Calculated properties

MACE-MPA-0 (machine-learned potential) run on Mn3Fe4 [R3], Ru substituting for Fe (site 2 of 2), 1 in 20 (remark: doubtful: the cells may differ in a second way, such as a distortion that only some of them made, so their differences needn't come from the stated change) finished: energy of substitution = 0.3 eV
r2SCAN meta-GGA run on lead telluride (PbTe2) [I4/mcm], Br_Te, on 1 of 16 sublattice sites finished: energy of substitution = -0.5 eV